DFT results

Q: What does HSE06 hybrid DFT give for the (11-20) facet of La2AsSb (space group P6_3/mmc, hexagonal) (film thickness 8.8 Å)?
A: The conduction band minimum below the vacuum level is 3.1 eV.

Q: What does HSE06 hybrid DFT give for the (010) surface of YbBr2 (space group Pnnm) (10.1 Å film) (remark: 4f levels left out)?
A: The conduction band minimum below the vacuum level is 2.6 eV.

Task: estimate the r2SCAN+D4 result for the (001) facet of LuInO3 (space group Pnma, orthorhombic) (film thickness 10.8 Å).
Answer: conduction band minimum below the vacuum level 3.8 eV

Task: estimate the HSE06@PBE result for the (100) facet of Ga5NP4 (space group Imm2, orthorhombic) (film thickness 5.6 Å).
Answer: conduction band minimum below the vacuum level 4.5 eV